Simulation summary

Sb₂Te₂Se (#11) by r2SCAN+rVV10 -> net spin moment 0.00 μ_B/atom
MnCr2S4 (P63mc) by hybrid DFT (HSE06) -> calculated E_gap 1.99 eV
CuCrSe₂ (#160) by DFT (r2SCAN) -> E_f -0.58 eV/atom
LaRh₂Si₂ (#139) by DFT (r2SCAN) -> volume 17.6 Å³/atom
Zr3Rh3Sn2Bi (Imm2) by DFT (r2SCAN) -> net spin moment 0.00 μ_B/atom
CdI2-type HfSe₂ by r2SCAN+D4 -> net spin moment 0.00 μ_B/atom
BaU2O7 (I41/amd) by r2SCAN+U -> net spin moment 0.00 μ_B/atom
Ca₂MnTaO₆ (#11) by r2SCAN+U -> ρ 5.80 g/cm^3, energy relative to competing phases 13 meV per atom [expt.: CaMn0.5Ta0.5O3 (alloy, orthorhombic perovskite, Pnma): density = 5.811 g/cm³ (X-ray density)]